DFT results

Compound; Symmetry; Case; Method; Remark; Maximum zone-center phonon frequency (no LO-TO splitting) [cm-1]
cubic Mn2CoGe; F-43m; -; HSE06; without LO-TO splitting; 268
rhombohedral Li3AgCl4; R3m; (0001) biaxial strain, ε = +2%; PBEsol; without LO-TO splitting; 395
Ca2AuP; Fm-3m; -; PBEsol; without LO-TO splitting; 201
rhombohedral PbSnSSe; R3m; -; r²SCAN; without LO-TO splitting; 190